DFT results

Task: estimate the LDA on r2SCAN+rVV10 geometries result for a freestanding Al2O3 thin film with (100) surfaces and 6 cation layers derived from the bulk θ structure (C2/m) (hkl for a 11.8 × 2.9 × 5.6 Å cell, 2×1 in-plane cell, +1 H2O per face per 33 Å²) (remark: not checked against measurements; sensitive to the arrangement of H).
Answer: size of the vacuum-level shift from one face to the other 0.01 eV

Task: estimate the TASK on r2SCAN+rVV10 geometries result for a shorted capacitor of wurtzite AlN (0001) between O-ended RuO2(101) electrodes (8 cation planes thick, rutile RuO2 strained to fit the film, single domain) (remark: the same calculation in HSE06 missed its lab check; an electrode reconstructed; an interface reacted).
Answer: n-type Schottky barrier with polarisation pointing away from the interface 5.05 eV, electron injection barrier at the electrode to which the polarization points 3.58 eV, hole barrier height for polarization directed away from the interface 0.92 eV and Φp (P pointing toward the interface) 2.39 eV

Task: estimate the RPBE on r2SCAN geometries result for iridium interstitial in amorphous TaB2 (initially placed in the largest voids and relaxed, averaged over sites) (remark: not checked against measurements; a learned potential made the glass).
Answer: formation energy with μ_Ir = E(bulk Ir) 0.22 eV

Q: What does DFT (r2SCAN) give for an In atom (neighbours O at 2.12, 2.12, 2.15, 2.17 and 2.24 Å; nearest metal In at 2.98 Å; 2.57 Å from the defect) at an O vacancy (charge +1; the missing O was bonded to 3 In and 1 Zn; nearest metals Zn at 2.0 Å, In at 2.1 Å, In at 2.6 Å, In at 3.1 Å and Zn at 3.6 Å) in amorphous In-Ga-Zn oxide (In:Ga:Zn = 4:2:3) (remark: a learned potential made the glass; it may ionize in a larger cell; this form is never the stable one in HSE06)?
A: The atomic s spin population ρs in the PAW sphere is 0.008 electrons, the p component of the local spin magnetization in the PAW sphere is 0.003 electrons and the d contribution to the atomic spin moment inside the PAW sphere is 0.001 electrons.

Q: What does HSE06+rVV10 on r2SCAN+rVV10 geometries give for single Rh atom on Se-deficient freestanding monolayer 1H-MoSe2, one Se atom removed from the top surface (remark: not checked against measurements)?
A: The Eb(top→bottom) through the sheet, referenced to the landing site is 3.40 eV and the Ea for penetration of the sheet from below, from the landing site is 1.23 eV.

Q: What does optB88-vdW//PBE0-D3(BJ) give for the gas-phase reaction Nb(CH3O)5 → NbH(CH3O)4 + HCHO (remark: not checked against measurements)?
A: The enthalpy of reaction at 298 K is 202.7 kJ mol⁻¹.

Q: What does r2SCAN+rVV10 give for tetragonal (P42/nmc) HfO2 with Ce on 12.5% of the cation sites, with the dopants clustered on neighbouring sites (stress-free, Hf28Ce4O64 cell) (remark: this method missed its lab check; the tetragonal cell is distorted, and is tetragonal only on average)?
A: The energy relative to the polar orthorhombic Pca2_1 phase is 51.0 meV per formula unit.

Task: estimate the HSE06-D3(BJ)//r2SCAN+rVV10 result for the ligand transfer F* + AlCl(CH3)2 → Cl* + AlF(CH3)2, which hands Cl to a top Zr atom (originally bonded to 6 F) on β-ZrF4 (100) facet (periodic surface cell, 1.54 nm² in area) (remark: r2SCAN+rVV10 missed its lab check on barriers; a higher saddle may lie on the way; a lower path may exist).
Answer: Ea from the adsorbed state 0.34 eV, saddle-point energy relative to the separated reactants -1.36 eV, reverse barrier from the adsorbed products 0.25 eV and max_(i<j) (Ej − Ei) along the reaction path, including desorption 1.73 eV

Task: estimate the r2SCAN + harmonic transition-state theory result for an O₂Si-back-bonded Si dangling bond near the SiO2/Si(110) interface (1.4 Å into the amorphous SiO2 from interface 1, total charge 0, reaction: Si• + HCl → Si-Cl + H) (remark: one path at one site in one model; only H's modes are counted, with one too many at the saddle; no tunnelling; not checked against measurements).
Answer: H/D KIE for the forward step at 125 °C 2.2, H/D KIE for the forward step at 400 °C 1.4, hydrogen-to-deuterium isotope effect on the backward reaction rate at 125 °C 0.9 and hydrogen-to-deuterium isotope effect on the backward reaction rate at 400 °C 0.9

Task: estimate the PBEsol ΔSCF on r2SCAN+rVV10 geometries result for a C atom (in C6H15HfN2; bonded to 3 H and N; one of 2 alike) of the adsorbed product of the step O-Hf(NEtMe)3* → O-Hf(NEtMe)(NMeCHMe)* + HNEtMe (earlier: Hf(NEtMe)4 binds at O-H and loses NEtMe as HNEtMe) on OH-terminated α-cristobalite SiO2(101) bearing 4.9 single Si–OH groups per square nanometer (surface concentration Γ = 0.61 nm⁻²) (remark: not checked against measurements; the product may have lower forms).
Answer: C 1s core-level shift relative to C bonded to 3 H and one N in gas-phase Hf(NEtMe)4 -0.19 eV

Q: What does rev-vdW-DF2 give for the Nb_Ti defect 4.7 Å beneath the Si-terminated (111) surface of C54-TiSi2 (unit cell with a < b < c) (remark: the clean surface is partly reconstructed; run without spin, though it may be magnetic)?
A: The height h of Nb above the top atoms of the bare surface is -4.68 angstrom, the off-site relaxation distance of niobium is 0.01 angstrom, the minimum Nb–Si interatomic distance is 2.58 angstrom, the Bader effective charge of Nb is 0.71 e and the maximum host-atom displacement is 0.05 angstrom.

Q: What does optB88-vdW//rev-vdW-DF2 give for the reaction Ir(EtCp)(chd)* + O* → Ir(cyclo[CH2CHCHCHCHCH])(EtCp)* + OH* on Ir(111) precovered with 7.4 O per nm² (1.61 nm² cell, chd: 1,3-cyclohexadiene) (remark: the same calculation in rev-vdW-DF2 missed its lab check on clean surfaces' barriers; includes a transfer of charge that depends on the cell, and is probably overstated; an adsorbed state may be short-lived; the barrier may be too high, as the path starts above the reactants' lowest state)?
A: The E_act vs. separately adsorbed reactants is 0.87 eV.

Q: What does ωB97X-D3(BJ) give for the gas-phase addition MoO2Cl2 + HCHO → Mo(HCOO)(OH)Cl2?
A: The Mo partial charge in the first reactant (Hirshfeld scheme) is 0.89 e, the bond distance d(H–C) (reactant 2, reacting bond) is 1.12 angstrom and the MBO(H–C) for the reacting bond in the second reactant is 0.94.

Q: What does a collision-limit estimate on PBE0-D3(BJ) give for the gas-phase reaction GeMe3(OtBu) → GeMe2(OtBu) + Me (remark: not checked against measurements)?
A: The log10(k∞,max/s⁻¹) at 200 °C is -16.7, the log10(k∞,max/s⁻¹) at 300 °C is -10.6 and the log10(k∞,max/s⁻¹) at 400 °C is -6.3.

Task: estimate the LAK on r2SCAN geometries result for a Ga atom (bonded to 4 O; 3.99 Å from the defect) at an O vacancy holding one H (charge +1; as H on metal; the missing O was bonded to 2 In and 1 Ga; nearest metals In at 2.1 Å, In at 2.1 Å, Ga at 2.8 Å, Zn at 3.7 Å and Ga at 3.9 Å) in In-Ga-Zn oxide (amorphous, 2:1:1 metal atomic ratio) (remark: such values missed their lab check; a learned potential made the glass; includes a lasting rearrangement of the glass).
Answer: NQCC C_Q for Ga-71 23.9 MHz

Q: What does RPBE//rev-vdW-DF2 give for the reaction O2* → 2 O* on Si-terminated Mo5Si3(110) (remark: not checked against measurements)?
A: The energy change of the surface reaction, each species adsorbed on its own is -4.03 eV.

Q: What does PBE0-D3(BJ)/SMD//B3LYP-D4 with no outer waters and a literature proton hydration energy give for the aqueous equilibrium [Ru(C3H4N2)(H2O)5]³⁺ ⇌ [Ru(C3H4N2)(OH)(H2O)4]²⁺ + H⁺ (ligand, in any protonation state: pyrazole) (remark: the same calculation in ωB97M-V/SMD missed its lab check; the method's mean absolute error on like measurements is 4.1 log units)?
A: The acid dissociation exponent at 25 °C is -3.7.

Task: estimate the r2SCAN+rVV10 result for one Ti atom on free-standing pristine monolayer MoS2 in the 1H phase, under 6% biaxial tension (adsorption site, 81-atom periodic sheet) (remark: the spin state depends on the k-mesh).
Answer: top filled electronic level, measured from the vacuum level on the side where the atom sits -4.75 eV and E_LUMO − E_vac (atom side) -4.47 eV

Q: What does RPBE on rescaled r2SCAN geometries give for a free-standing 0.19 nm thick (100) film of Mo3Al (No. 223) (1 atomic layer, both faces Al/Mo-terminated) (remark: this method missed its lab check on elements' work functions)?
A: The WF is 3.93 eV.

Task: estimate the DFT (r2SCAN) result for Sc- and Mo-codoped o-ZrO2 (Pca2₁), Sc at 6.25% and Mo at 3.12% of the cation sublattice (at zero stress, single quasirandom Zr29Sc2MoO64 supercell without domain walls, tensor axes: 1 long axis, 3 along P (P = 0 in fluorite)) (remark: not checked against measurements).
Answer: piezoelectric stress coefficient e33 -2.04 C/m2, piezoelectric stress coefficient e31 -3.08 C/m2, piezoelectric stress coefficient e32 -2.48 C/m2, piezoelectric stress coefficient e15 -0.42 C/m2 and piezoelectric stress coefficient e24 0.68 C/m2

Q: What does r2SCAN+rVV10//rev-vdW-DF2 give for the reaction NH3* + O* → NH2* + OH* on Rh(111) (remark: the same calculation in rev-vdW-DF2 missed its lab check; a lower minimum lies just before the saddle; the slab's lower magnetic state isn't used)?
A: The E_act vs. separately adsorbed reactants is 1.04 eV.

Q: What does RPBE//r2SCAN+rVV10 give for (benzene)(1,3-cyclohexadiene)ruthenium adsorbed on bare molybdenum(110) (1.12 nm² of surface per supercell) (remark: not checked against measurements; crowded by its periodic images; the adsorbed molecule has a nearly broken bond)?
A: The molecular adsorption energy, E(surface + molecule) − E(surface) − E(molecule) is -1.91 eV.

Q: What does PBEsol ΔSCF on HSE06 geometries give for a Hf atom (bonded to 2 H at 1.92 to 2.00 Å and 6 O at 2.09 to 2.57 Å; bonded to the added H; 1.3 Å into the monoclinic HfO2 from the interface) at an O vacancy with added 2 H (charge -2; 1.2 Å into the monoclinic HfO2 from the interface) in a stack of HfO2 (monoclinic, (001) orientation) on SiO2 (amorphous) (remark: atoms' shifts narrowly missed their lab check; one small model of the interface; the frozen core made Hf's shifts 21% too large in test molecules)?
A: The Hf 4f core-level shift (CLS) referenced to the same atom in the defect-free cell is -2.19 eV, the initial-state contribution to the Hf 4f core-level shift relative to the same atom without the defect is -1.38 eV and the final-state contribution to the Hf 4f core-level shift relative to the same atom without the defect is -0.81 eV.

Task: estimate the rev-vdW-DF2 result for interstitial F in the Cu(111) subsurface (2.0 F atoms/nm², lowest-energy site within 2.15 Å below the surface) (remark: this method missed its lab check on pure metals).
Answer: fluorine incorporation energy for μ_F = E(HF) − ½ E(H2) (gas-phase references, negative if exothermic) 2.36 eV and energy relative to the F adatom 2.65 eV